Simulation summary

With DFT-LDA, we obtain for antipolar orthorhombic (Pbca) Hf0.5Zr0.5O2 with La on 6.25% of the cation sites, Y on 6.25% of the cation sites and compensating vacancies on 3.12% of the O sites (stress-free, one quasi-random Hf14Zr14La2Y2O62 cell) (remark: not checked against measurements) an E − E_Pca2_1 of 0.2 meV per formula unit.